Calculations on Rb2 Se2 Te1 in Cmc2₁ with HSE06 + SOC yield a Seebeck coefficient at zero doping and T = 900 K of -557 μV K⁻¹.
With r2SCAN + SOC, we obtain for Al2BiSb in I-42d (remark: The undoped crystal's own electrons and holes change the coefficient by 10 μV/K or more up to 10¹⁸ per cm³ at 900 K, and the second set's often at heavier doping and lower temperature too. Those values hang on the gap, and on giving electrons and holes the same relaxation time. r2SCAN usually makes a gap too narrow. HSE06 gives these bands a gap of 0.86 eV) a Seebeck coefficient at zero doping and T = 600 K of -320 μV K⁻¹ and a Seebeck coefficient at zero doping and T = 900 K of -204 μV K⁻¹.